Simulation summary

compound; system; method; remark; quadrupole coupling eQVzz/h of ⁵⁵Mn [MHz]
GaN; Mg_Ga-Mn_Ga complex, charge +1, spin 1, about Cs symmetry, nucleus: Mn with 4 N at 1.76 to 1.82 Å, part of the defect and with the most spin; DD-PBE0 on HSE06 geometries; not checked against measurements; 8.42